Calculations on the elementary step CpAl(CH3CH(CH2)CH3)2* → CpAl(CH3CH(CH2)CH3)* + CH3CH(CH2)CH3* over CoAl(110) with mixed Al/Co termination with rev-vdW-DF2 yield a Al-C distance in the transition state (breaking bond) of 2.46 Å, a magnitude of the transition state's imaginary frequency (rigid slab) of 147 cm-1, a net Bader charge on the adsorbate in the transition state of -0.78 e and a zero-point correction to the forward barrier of 0.01 eV. Calculations on the aqueous cleavage of the Si-Si bond of SiH2(OH)-SiH(SiH3)2 (a cluster model of silicon) by F⁻ (3 further explicit waters, etchant at 1 mol/L, associative path) with ωB97M-V/SMD//B3LYP-D4 (remark: this method missed its lab check; the change with temperature is unreliable) yield a Gibbs energy barrier at 80 °C (largest rise from the reactants or any minimum reached first) of 47.1 kJ/mol and a log10 of the Eyring rate per bond in s⁻¹ (80 °C, 1 mol/L of etchant) of 5.9. With DD-RSH-CAM, we obtain for a Li_Ga center in zincblende gallium monoarsenide (remark: spin-orbit coupling matters here, and is left out; may be too deep) a transition level above valence band (-1/-2) of 0.50 eV and a transition level below conduction band (-1/-2) of 1.08 eV. In experiments on GaAs (F-43m), the defect level above the valence band is 0.05 eV (for Li, acceptor, second of two levels). Calculations on [1-100]-tilt (11-22) symmetric grain boundary in hexagonal close-packed hafnium with r²SCAN (remark: not checked against measurements; the boundary is a wide layer) yield a work of separation to the crystal's plain, relaxed faces of 3.91 J/m². With PBEsol (partly with r2SCAN force constants) + T-matrix and Boltzmann transport, we obtain for a Sc_Ga center in IGZO in R3m, No. 160 (ordered structure, neutral defects, concentration 1 × 10²⁰ cm⁻³, directionally averaged) (remark: the same calculation in r2SCAN missed its lab check; the real, disordered material conducts heat much less well) a lattice thermal conductivity at 300 K (with only the defect's mass change) of 23.0 W/(m K) and a lattice thermal conductivity at 300 K (with only the defect's force-constant change) of 22.7 W/(m K). With PBEsol, we obtain for monoclinic P21/c HfO2 doped with 6.25% Si on the cation sites (on a (111) polar-phase template at -2% epitaxial strain, in its own energetically favored orientation, one Hf30Si2O64 quasirandom configuration) (remark: not checked against measurements; the monoclinic phase is strongly distorted) a shortest edge of the pseudocubic cell of 4.993 Å, a middle edge of the pseudocubic cell of 5.125 Å and a longest edge of the pseudocubic cell of 5.343 Å. Calculations on the dissociation of adsorbed SiH2F into adsorbed SiHF and adsorbed H on the Ru/Si-terminated (110) surface of CsCl-type RuSi with harmonic transition-state theory on rev-vdW-DF2 (remark: this method missed its lab check on barriers) yield a log10 of the forward rate constant in s⁻¹ (200 °C) of 8.4, a log10 of the forward rate constant in s⁻¹ (300 °C) of 9.4, a log10 of the forward rate constant in s⁻¹ (400 °C) of 10.0 and a log10 of the backward rate constant in s⁻¹ (300 °C, per site at unit coverages) of 10.7. With HSE06 (partly with r2SCAN force constants) + T-matrix and Boltzmann transport, we obtain for a Se_N center in 2H-aluminium nitride (q = -1, defect density 1×10²⁰ cm⁻³, RTA at 300 K, without phonon-carrier scattering) (remark: the same calculation in r2SCAN missed its lab check on dopants that give free carriers; the defect's scattering is probably a little low) a phonon frequency (below which 50% of the heat is carried) of 2.7 THz and a phonon mean free path (below which 50% of the heat is carried) of 590 nm. With r2SCAN-D4//ωB97X-D3(BJ), we obtain for the gas-phase ligand exchange YCl3 + Si2H6 → YHCl2 + SiH3SiH2Cl (remark: not checked against measurements) a reaction enthalpy at 298 K of 151.6 kJ/mol. With HSE06 on r2SCAN geometries, we obtain for an In atom (bonded to 5 O; to 6 O without the defect; 2.29 Å from the defect) at an O vacancy (charge 0; the missing O was bonded to 4 In; nearest metals In at 1.9 Å, In at 2.1 Å, In at 2.3 Å, In at 2.3 Å and In at 3.4 Å) in In-Ga-Zn oxide (amorphous, 10:1:1 metal atomic ratio) (remark: such values missed their lab check, which had only other elements; a learned potential made the glass) a quadrupole coupling C_Q of ¹¹⁵In of 165 MHz. With ωB97M-V//ωB97X-D3(BJ), we obtain for the gas-phase dissociative ionization e⁻ + SiH(NMe2)3 → Si(NMe2)3 + H⁺ + 2 e⁻ (remark: not checked against measurements) a thermochemical threshold energy at 0 K of 17.51 eV. With optB88-vdW//rev-vdW-DF2, we obtain for H elimination from adsorbed cyclo[C(CH2CH3)(SiH3)CHCHCHCH] to adsorbed cyclo[C(CH2CH3)(SiH2)CHCHCHCH] plus adsorbed H on the Si-terminated NiSi2(111) surface (remark: the same calculation in rev-vdW-DF2 missed its lab check) an activation barrier from the adsorbed reactant of 1.14 eV and an energy of the transition state relative to the gas-phase reactant of 0.17 eV. With HSE06, we obtain for interstitial H in HfSiO4 in I41/amd (charge 0, spin 1/2, about C2 symmetry, nucleus: O with 1 Si at 1.64 Å and 2 Hf at 2.14 to 2.21 Å, 2.04 Å from the atom with the most spin, mean of 2 alike) (remark: this charge is never the stable one; the sign means little, as η is near 1) a quadrupole coupling eQVzz/h of ¹⁷O of -2.84 MHz and a field-gradient asymmetry η of 0.93. Calculations on CsCl-type LaZn in Pm-3m, No. 221 (geometry optimized at the r²SCAN level) with HSE06 (remark: the lattice has imaginary phonons at 295 K in one or more functionals) yield a mean Fermi velocity of 6.06 ×10⁵ m/s. Calculations on N loss from N2H⁺ to give NH⁺ in the gas phase (parent molecule: diazenyl radical) with ωB97M-V//ωB97X-D3(BJ) (remark: not checked against measurements; a ground state's spin is unsure) yield a dissociation energy at 0 K of 11.23 eV. Calculations on a C atom (in C11H13Hf; bonded to H, 2 C and Hf; one of 10 alike) of reacted HfCp2Me2 (split into C11H13Hf (on O) and CH3 (on Mo)) on Mo(110)-(2×1)-O (θ = 1/2, 3-fold hollow sites) (coverage = 0.89/nm2) with r2SCAN+rVV10 (remark: other products may be lower) yield a bond length C-H of 1.08 Å, a shortest bond length C-C of 1.40 Å, a longest bond length C-C of 1.42 Å, a bond length C-Hf of 2.56 Å and a height above the adsorbate-free surface's top heavy atom of 2.6 Å. With ωB97M-V//ωB97X-D3(BJ), we obtain for the gas-phase dissociation AlH2(OEt)⁺ → AlH2 + OEt⁺ (rearranged) (remark: not checked against measurements) a dissociation energy at 0 K of 1.65 eV. With r2SCAN with semicore states, we obtain for an O atom (bonded to 2 In and 2 Zn at 1.94 to 2.10 Å) in In-Ga-Zn oxide (amorphous, 3:1:2 metal atomic ratio) (sample 1, generated by quenching, no defect introduced) (remark: such values missed their lab check; a learned potential made the glass; the sign means little, as η is near 1) a quadrupole coupling C_Q of ¹⁷O of -2.22 MHz. With ωB97M-V/SMD//B3LYP-D4, we obtain for the solution-phase reaction H2O + GeH(GeH3)2(SiH3) → H2 + Ge(OH)(GeH3)2(SiH3) (solvent: water) (in pure water, 1 M undissociated molecules, continuum solvation only) (remark: checked against only a few measurements) a Gibbs energy of reaction at 25 °C of 11.6 kJ/mol and an electronic energy of reaction of 25.7 kJ/mol. With r²SCAN, we obtain for monoclinic (P21/c) HfO2 with Y on 12.5% of the cation sites and compensating vacancies on 3.12% of the O sites (clamped to the polar phase's (001) plane at 0% biaxial strain, in its own lowest orientation, one quasi-random Hf28Y4O62 cell) (remark: not checked against measurements) a shortest edge of the pseudocubic cell of 5.069 Å, a middle edge of the pseudocubic cell of 5.261 Å and a longest edge of the pseudocubic cell of 5.317 Å. Calculations on gaseous Mn(CO)5 (name: pentacarbonylmanganese) with PBE0-D3(BJ)//ωB97X-D3(BJ) (remark: not checked against measurements; the double hybrid and the other functionals disagree) yield a vertical electron affinity of 1.94 eV, an adiabatic electron affinity of 2.50 eV and an anion vertical detachment energy of 3.12 eV. Calculations on Mg on C's site in C in Fd-3m (charge 0, spin 1, about C3v symmetry, nucleus: C with 3 C at 1.48 to 1.49 Å and 1 Mg at 1.86 Å, with the most spin, mean of 3 alike) with HSE06 yield an isotropic ¹³C hyperfine coupling a of 31.4 MHz, an axial ¹³C hyperfine coupling b (A∥ = a + 2b) of 25.9 MHz, a net spin on the atom (in its Voronoi cell) of 0.416 electrons, a net s spin on the atom (in its PAW sphere) of 0.018 electrons and a net p spin on the atom (in its PAW sphere) of 0.279 electrons. With rev-vdW-DF2, we obtain for an ordered monolayer of the amine C10H6F17N (R-NH2 → RNH2*, R = 1H,1H,2H,2H-perfluorodecyl) on bare α-Al2O3(0001) (2.04 molecules per nm², 2 per cell) (remark: this kind of calculation missed its lab check; such changes were mostly too negative) a change in work function on coating (the step in the vacuum level, with no band bending) of -0.86 eV. Calculations on an O atom (bonded to 2 In and 1 Ga; 3.13 Å from the defect) at interstitial H (charge -1; as a hydroxyl; nearest metals Ga at 2.4 Å, In at 2.5 Å, In at 2.8 Å, Ga at 2.9 Å and Ga at 3.0 Å) in amorphous In-Ga-O with In:Ga = 1:2 with HSE06 on r2SCAN geometries (remark: such values missed their lab check; a learned potential made the glass; it may ionize in a larger cell; metals trap two of the electrons, and in HSE06 such forms are almost never as stable as charge +1) yield a quadrupole coupling C_Q of ¹⁷O of 5.41 MHz. Calculations on the reaction H2Se(g) → SeH* + H* (dissociative adsorption) at the two atoms of one dimer (bare Si and bare Si) on otherwise chlorine-terminated Si(001) 2x1 surface (periodic surface cell, 2.36 nm²) with transition-state theory on HSE06-D3(BJ)//r2SCAN+rVV10 with a ωB97M-V cluster correction (remark: r2SCAN+rVV10 missed its lab check on barriers) yield a log10 of the rate constant of crossing the barrier in s⁻¹ (from the adsorbed state, 400 °C) of 10.5, a log10 of the rate constant of crossing the barrier in s⁻¹ (from the adsorbed state, 600 °C) of 11.0, a log10 of the rate constant of crossing the barrier in s⁻¹ (from the adsorbed state, 800 °C) of 11.3 and a log10 of the rate constant of crossing the barrier in s⁻¹ (from the adsorbed state, 1000 °C) of 11.5. With HISS, we obtain for a Si dangling bond (three Si back-bonds) near the interface of SiO2 on Si0.75Ge0.25(001) coherently strained to Si (0.8 Å into the Si0.75Ge0.25 from interface 2, total charge 0, reaction: Si• + H2O → Si-OH + H) (remark: one path at one site in one model; the bonds that change differ from those named; the released atom ends up bonded, not free; the reactants have a lower arrangement; not checked against measurements) an energy of the initial state relative to the neutral dangling bond alone and H2O in the gas of 0.13 eV. With LAK on r2SCAN geometries, we obtain for an In atom (neighbours O at 2.06, 2.10, 2.11, 2.17 and 2.22 Å; nearest metal In at 3.24 Å; 4.01 Å from the defect) at an O vacancy (charge +1; the missing O was bonded to 2 In and 1 Ga; nearest metals Ga at 1.7 Å, In at 2.0 Å, In at 2.1 Å, In at 3.1 Å and Ga at 3.2 Å) in In-Ga-Zn oxide (amorphous, 4:2:3 metal atomic ratio) (remark: a learned potential made the glass; this form is never the stable one in HSE06) a net s spin on the atom (in its PAW sphere) of 0.005 electrons, a net p spin on the atom (in its PAW sphere) of 0.004 electrons and a net d spin on the atom (in its PAW sphere) of 0.001 electrons. With RPBE//r2SCAN+rVV10, we obtain for the etch step (*O)3Si(OH) + HF(g) → (*O)3SiF + H2O(g) (HF replacing OH) on amorphous SiO2 surface with 1.4 free OH/nm² (Si site, reactant r(Si-O) = 1.62, 1.63, 1.65, 1.66 Å, rupture of the 1.62 Å bond, A_cell = 1.45 nm²) (remark: not checked against measurements; one patch of a glass that a learned potential made; one site of one small amorphous model; the surface is metastable, as it has a lower form) an adsorption energy before reaction (negative if bound) of -0.17 eV, a reaction energy (from the separated reactants to the separated products) of -0.43 eV, a reaction energy (from the separated reactants to the adsorbed products, before desorption) of 0.19 eV and a desorption energy of the gaseous product of -0.63 eV. Calculations on one F atom captured by the Al monovacancy in gold dialuminide in Fm-3m, No. 225 (fluorine uptake from gaseous F2 at a site bordered by 1 Al, counting the cost of creating the vacancy by moving one Al to its elemental phase) with r²SCAN (remark: not checked against measurements; it has a very soft mode at the vacancy, so its vibrations are rough) yield a solution energy (with zero-point energy) of -0.87 eV. With r²SCAN, we obtain for Ga at the fcc Al Σ7 (321)[-111] symmetric tilt GB (substitutional at an Al site 1.8 Å from the GB plane, one solute per 1.19 nm²) (remark: this method missed its lab check) a segregation energy from a substitutional site in bulk Al (negative if bound) of -0.18 eV. With LAK + Boltzmann transport with a constant mean free path, we obtain for D0a NbPt3 (relaxed using the r2SCAN functional, a the shortest axis and b the longest) (remark: the same calculation in r2SCAN missed its lab check; so anisotropic that a polycrystal's value can lie far from the mean) an ordinary weak-field Hall coefficient at 295 K (negative if electron-like) (field along a) of 2.35 ×10⁻¹⁰ m³/C, an ordinary weak-field Hall coefficient at 295 K (negative if electron-like) (field along b) of 4.68 ×10⁻¹⁰ m³/C, an ordinary weak-field Hall coefficient at 295 K (negative if electron-like) (field along c) of 1.73 ×10⁻¹⁰ m³/C and an ordinary weak-field Hall coefficient at 295 K (negative if electron-like) (averaged over directions) of 2.92 ×10⁻¹⁰ m³/C. Calculations on the removal of OH from gaseous HOCO to leave CO (parent molecule: hydroxyformyl radical) with CCSD(T)//ωB97X-D3(BJ) (remark: not checked against measurements) yield a bond dissociation energy at 0 K of 0.95 eV.